[GGA-PBE] Li2FeCoP2 in P-4m2, biaxial ε∥ = +1%, (001) plane: strain normal to the (001) plane = -0.587 %
[GGA-PBEsol] CdHgS2 in P-4m2, biaxial ε∥ = -2.25%, (001) plane: strain normal to the (001) plane = 3.324 %
[GGA-PBEsol] PdNi6Al in P4/mmm, +1.6% biaxial strain in the (001) plane: strain normal to the (001) plane = -2.080 %
[GGA-PBEsol] KCdSb in P4/nmm, biaxial ε∥ = +3%, (001) plane: strain normal to the (001) plane = -2.342 %
[GGA-PBEsol] Ruddlesden–Popper Li2SrNb2O7 in I4/mmm, biaxial ε∥ = +3%, (001) plane: strain normal to the (001) plane = -3.764 %
[GGA-PBEsol] HfZr3O8 in P-4m2, biaxial ε∥ = +1.5%, (001) plane: strain normal to the (001) plane = -0.580 %
[GGA-PBE] Mn3AgN in P-4m2, biaxial ε∥ = -1%, (001) plane: strain normal to the (001) plane = 0.676 %
[r²SCAN] Zn2SiO4 phase II, biaxial ε∥ = +0.75%, (001) plane: strain normal to the (001) plane = -0.976 %
[r²SCAN] Ge2Si in I-4m2, biaxial ε∥ = -1%, (001) plane: strain normal to the (001) plane = 0.714 %
[GGA-PBE] KGdIr2Se6 in P4/mmm, biaxial ε∥ = +1.2%, (001) plane: strain normal to the (001) plane = -1.101 %
[LDA] TaAs in I41md, -1.5% biaxial strain in the (001) plane: strain normal to the (001) plane = 1.733 %
[GGA-PBEsol] KLaMg2O4 in P4/mmm, +3% biaxial strain in the (001) plane: strain normal to the (001) plane = -0.990 %
[LDA] In3GaSe4 in I-42m, biaxial ε∥ = +1%, (001) plane: strain normal to the (001) plane = -0.513 %
[GGA-PBEsol] ScGa2AlN4 in P-42m, biaxial ε∥ = +1%, (001) plane: strain normal to the (001) plane = -1.298 %
[LDA] Si2GeSn in P-4m2, biaxial ε∥ = -2.4%, (001) plane: strain normal to the (001) plane = 1.973 %
[GGA-PBEsol] BaPbHf2O6 in P4/mmm, biaxial ε∥ = +0.8%, (001) plane: strain normal to the (001) plane = -0.396 %